We ran GGA-PBE on a sheet of NbSTe (remark: doubtful) and found that its work function Φ is 4.95 eV.